{"compound": "Ru(0001) slab with H adatoms in threefold fcc sites at full monolayer coverage", "system": "surface Ru atom (bonded to 2 H and 9 Ru; level with the adsorbate-free surface's top heavy atom; one of 3 alike) beside reacted Mo(NtBu)2(NMe2)2 (turned into C12H31MoN4 (with H from the slab, with no bond to the surface)), coverage 0.63 per nm²", "method": "r2SCAN+rVV10", "remark": "other products may be lower", "bond length d(Ru-H) [Å]": 1.88, "shortest Ru–Ru bond length [Å]": 2.60, "length of the longest ruthenium–ruthenium bond [Å]": 2.73}